r2SCAN+rVV10//rev-vdW-DF2 run on the reaction MoOCl2* → MoOCl* + Cl* on Mo(110) (remark: the same calculation in rev-vdW-DF2 missed its lab check) finished: intrinsic activation energy of the surface step, from the adsorbed reactant = 0.07 eV
rev-vdW-DF2 run on reaction Al(N(CH3)2)2(acac)* → Al(N(CH3)2)2* + acac* on Al-terminated RuAl(100), acac: acetylacetonate (remark: this method missed its lab check) finished: intrinsic activation energy of the surface step, from the adsorbed reactant = 1.73 eV, Ea,app (from the gas-phase reactant) = -1.66 eV